Computed values

Compound	Method	Result
Fm-3m TiN(100) on F-43m LiZnP(110)	r2SCAN+rVV10	closest atomic contact across the interface 2.10 Å; dipole potential step across the interface -0.572 eV
cubic ZnTe(110)/trigonal BaMg<sub>2</sub>Bi<sub>2</sub>(0001) heterojunction	r2SCAN+rVV10 with HSE06 band edges	valence-band edge of ZnTe above that of BaMg<sub>2</sub>Bi<sub>2</sub> -0.938 eV